Calculated properties

Ga1 Sb1, boron interstitial by r2SCAN+rVV10 with HSE06 band edges (remark: an unsure finite-size correction; a lower state may be missing; the guest may have taken a host atom's site; spin-orbit coupling matters here, and is left out) → transition level ε(+/-) measured from the VBM 0.54 eV, transition level ε(+/-) measured down from the CBM 0.34 eV